First-principles data

compound  case  method  average Ba–Br bond length [Å]  average barium–water bond length [Å]  total number of HBs donated to the outer solvating waters  H-bond count with outer waters (solute as acceptor)
[BaBr(H2O)8]+ in water  capped square antiprismatic, singlet  B3LYP-D4/C-PCM with 12 explicit outer waters  3.690  2.884  13  7